DFT results

We ran HSE06 on K5AuIBr3 (Cm) (remark: doubtful: it includes the strain energy of another functional's geometry) and found that its mixing enthalpy with respect to C2/m K5AuI4 and C2/m K5AuBr4 is 3.832 meV atom⁻¹. When K5AuI3Br (Cm) is calculated with PBEsol, the mixing enthalpy with respect to C2/m K5AuI4 and C2/m K5AuBr4 is 3.264 meV atom⁻¹ and the m_h* (harmonic average over directions) is 5.313 m₀.